aqueous [Mg(NH3)(H2O)5]²⁺, octahedral, singlet; ωB97M-V/SMD//B3LYP-D4 with no outer waters; intrinsic atomic orbital partial charge on magnesium: 1.66 e; intrinsic atomic orbital charge on the ammonia ligand: 0.07 e; average net charge per water ligand from IAO population analysis: 0.05 e; IAO charge on the most positive H: 0.435 e
aqueous-phase [Mg(C4H4O6)(H2O)5], octahedral, singlet, ligand bound by 1 carboxyl O, protonated at alcohol O ×2; ligand, in any protonation state: L-tartrate; ωB97M-V/SMD//B3LYP-D4 with no outer waters; intrinsic atomic orbital partial charge on magnesium: 1.65 e; intrinsic atomic orbital charge on the L-tartrate ligand: -1.68 e; average net charge per water ligand from IAO population analysis: 0.01 e; IAO charge on the most positive H: 0.434 e